DFT results

Sn₂Ni in Fm3̄m was studied in DFT-PBEsol, where its lowest ω_opt(Γ) (< 0 if imaginary) equals 146.2 1/cm.
Within DFT-PBEsol, AlCa₃O in Pm3̄m is found to have an average DOS within approximately ±0.2 eV of the Fermi level of 0.715 states/eV per atom.